Calculated properties

Crystal  Case  Theory  Remark  net Ru loading per cycle at T = 200 °C [atoms/nm²]
thermal-mode ALD Ru on Ru(0001) (precursor: RuF5, co-reactant: HCOOH)  doses: 10 Pa for 2 s then 100 Pa for 10 s, with 5 s purges  a mean-field microkinetic model on r²SCAN+rVV10//rev-vdW-DF2 (worse than guessing on published processes)  this model missed its lab check; no growth of Ru, with solid RuO2 favoured; that may be false, as this functional puts deposition too far uphill; the outcome rests on a by-product's vapour pressure, which is very unsure  0.00